Q: What does HSE06+D3(BJ) give for C20H8S2 [P21/c, monoclinic] (under 1.5 GPa) (remark: doubtful)?
A: The me* is 5.42 mₑ.

Q: What does GFN1-xTB (tight binding) give for ordered Sn0.125Si0.875C [R3m, rhombohedral] (under biaxial strain of +2% in the (0001) plane)?
A: The me* is 0.74 mₑ.

Q: What does GLLB-SC give for Sr2TaNO3 [Immm] (at 8 GPa) (remark: doubtful)?
A: The me* is 0.34 mₑ.

Task: estimate the HSE06 hybrid DFT result for BaHSeI [P63mc, hexagonal] (in the unit cell of BaHSI).
Answer: me* 0.69 mₑ

Q: What does r2SCAN meta-GGA give for KInBr3 [R-3]?
A: The me* is 0.48 mₑ.

Q: What does MS1 give for CaPbY4O8 [F-43m, cubic]?
A: The me* is 0.70 mₑ.

Q: What does r2SCAN meta-GGA give for polar orthorhombic zirconia (remark: doubtful)?
A: The me* is 2.04 mₑ.

Q: What does TM give for Ta3V3N10 [Amm2, orthorhombic] (under biaxial strain of +1% in the (001) plane) (remark: doubtful)?
A: The me* is 0.68 mₑ.

Q: What does r2SCAN meta-GGA give for ordered In0.6Al0.4Sb0.4As0.6 [Imm2, orthorhombic]?
A: The me* is 0.04 mₑ.

Q: What does MS-B86bl give for MgTl2Se4 [P-42m]?
A: The me* is 0.10 mₑ.

Task: estimate the DFT (PBEsol) result for BaPb5ZrO8 [Immm, orthorhombic].
Answer: me* 0.21 mₑ

Q: What does v2-sregTM give for YGaO3 [R3c, rhombohedral]?
A: The me* is 0.45 mₑ.

Q: What does r2SCAN meta-GGA give for NaHSe [P21/m] (+1.5% shear strain between [001] and [010])?
A: The me* is 0.30 mₑ.

Task: estimate the DFT (PBEsol) result for NaLaZr2O6 [R3].
Answer: me* 1.96 mₑ

Q: What does r2SCAN meta-GGA give for ScAgSe2 [P3m1, trigonal]?
A: The me* is 0.89 mₑ.

Q: What does HSE12s give for wurtzite zinc telluride [P63mc, hexagonal] (-1% [11-20] uniaxial strain)?
A: The me* is 0.12 mₑ.
Experimentally, unstrained ZnTe (F-43m) has an electron mass of 0.12 m_e (weighted average over directions).

Q: What does r2SCAN meta-GGA give for Mg2Hg3ZnS6 [P3m1, trigonal]?
A: The me* is 0.13 mₑ.

Q: What does r2SCAN meta-GGA give for Cs2Ca2H2Cl3F [Cmcm, orthorhombic]?
A: The me* is 0.60 mₑ.

Q: What does r2SCAN meta-GGA give for BaMgLa2O5 [Immm]?
A: The me* is 0.85 mₑ.

Task: estimate the WC result for SrCF [C2/m, monoclinic] (-4.5% (001) biaxial strain, out-of-plane dimension fixed).
Answer: me* 0.75 mₑ

Q: What does AK13 give for RaMnTeO6 [P312, trigonal] (remark: doubtful)?
A: The me* is 1.56 mₑ.

Task: estimate the r2SCAN meta-GGA result for PbHg2S2Se [Cmc21, orthorhombic].
Answer: me* 0.94 mₑ

Task: estimate the rSCAN result for Li6PO5Cl [F-43m].
Answer: me* 0.58 mₑ

Task: estimate the r2SCAN+D3(BJ) result for C6H8B2Te4 [P-1] (at 1 GPa).
Answer: me* 1.16 mₑ